Crystal  Symmetry  System  Functional  Remark  Result  measured
BaCaF$_{2}$(10$\bar{1}$0) slab  R$\bar{3}$m  3.8 Å slab  DFT-r2SCAN  -  average nearest-neighbor distance 2.249 Å; slab thickness between the outermost nuclei 4.443 Å; min. internuclear distance 2.129 Å  -
rock-salt CHf  -  Pd substitutional on Hf (Pd$_{Hf}$), 25% Pd doping  TM  -  average DOS within approximately ±0.4 eV of the Fermi level 0.488 states/eV per atom  -
NRhTi$_{2}$(11$\bar{2}$0) slab  R$\bar{3}$m  8.7 Å slab  DFT-HSE06  -  average DOS within approximately ±0.2 eV of the Fermi level 0.613 states/eV per atom  -
Cu(10$\bar{1}$1) slab  R$\bar{3}$m  10.8 Å slab  rev-vdW-DF2  -  WF 5.0 eV  Cu (Fm-3m): work function = 4.4 eV (solid, thermionic emission)
Ba$_{4}$Ca$_{5}$  I4/mmm  neutral native Ca interstitial (Ca$_{i}$), 27-atom supercell  DFT-r2SCAN  -  average DOS within approximately ±0.4 eV of the Fermi level 1.479 states/eV per atom  -
ScMnRuSi2  I-4m2  (100) surface, 5.8 Å film  DFT-PBEsol  -  magnetic moment 0.5 μB/atom  -
Cd$_{5}$S$_{5}$TeZn  P3m1  neutral vacant S site (Va$_{S}$) (site 2 of 5), 36 atoms per supercell, pure elements as reference  DFT (LDA)  doubtful: it includes the strain energy of another functional's geometry  ΔE$_{f}$ 3.2 eV  -
Ag$_{5}$MgPd$_{6}$  C2/m  neutral vacant Ag site (Va$_{Ag}$) (site 1 of 3), 36-atom supercell  DFT-r2SCAN  -  average DOS within approximately ±0.4 eV of the Fermi level 0.433 states/eV per atom  -
Ag$_{6}$CaGa$_{4}$  P$\bar{6}$m2  Pb substitutional on Ag (Pb$_{Ag}$) (10-fold site), 1 of 18 replaced  DFT (LDA)  -  average DOS within approximately ±0.4 eV of the Fermi level 0.336 states/eV per atom  -
cubic CeO$_{2}$(111) slab  -  9.3 Å slab  HSEsol  -  calculated VBM–CBM gap 3.5 eV  bulk CeO2 (Fm-3m): band gap = 3.19 eV
YRu2GeP  I4mm  Cu substituting for Ru, 1 in 10  DFT-HSE06  -  substitution energy E$_{sub}$ 1.8 eV  -
Ca$_{2}$MgZn$_{3}$  P6$_{3}$/mmc  neutral Zn-on-Ca antisite defect (Zn$_{Ca}$), 36 atoms per supercell, pure elements as reference  DFT (LDA)  doubtful: it includes the strain energy of another functional's geometry  ΔE$_{f}$ 0.8 eV  -
AlInBi4Se8  P2/m  -  DFT-r2SCAN  doubtful: it relaxed to a cell whose proportions differ from the given one's by over 8%  calculated VBM–CBM gap 0.0 eV  -
Sr2FeAlO6  P4/mmm  neutral Al vacancy, 40-atom cell  DFT-r2SCAN  doubtful  total spin magnetic moment of the cell 15.08 Bohr magnetons  -
LiFeMoO4Cl  P21/m  Ag substituting for Fe, 1 in 4  DFT-HSE06  doubtful  calculated largest E$_{g}$ near the Fermi energy 1.632 eV  -
BNZr$_{2}$(001) slab  Cmcm  4.8 Å slab  DFT-HSE06  -  average DOS within approximately ±0.2 eV of the Fermi level 0.420 states/eV per atom  -